DFT results

Compound & Symmetry & Method & Result \\
\hline
Na₃Ga₃VO₈ & C2/m, monoclinic & r²SCAN+U & me*[100] 2.9 m₀; effective mass of electrons along the crystallographic b axis 8.0 m₀; effective mass of electrons along the ab-plane normal 44 m₀ \\
Na₂Ni(CN)₄·3H₂O & P-1, triclinic & r²SCAN+rVV10 & me*[100] 0.54 m₀; conduction-band effective mass along the ac-plane normal 6.6 m₀ \\
Cr₂O₅ & P2₁2₁2₁, orthorhombic & r²SCAN+U & me* along c 5.4 m₀; me*[100] 5.8 m₀; effective mass of electrons along the crystallographic b axis 7.8 m₀ \\
Y₄MnS₇ & Cm, monoclinic & r²SCAN & effective mass of electrons along the crystallographic b axis 0.35 m₀; effective mass of electrons at an angle of 4° to the crystallographic a axis 0.70 m₀; electron effective mass at 4° from c* 2.5 m₀ \\